Simulation summary

formula & space group & theory & crystal density [g/cm³] & E_compound − E_competing phases [meV atom⁻¹] & cohesive energy per atom [eV atom⁻¹] & density of states at the Fermi level [per eV per atom] \\
\hline
CoNi4Be5 & R-3m & r²SCAN & 6.54 & 6 & 4.65 & 0.19 \\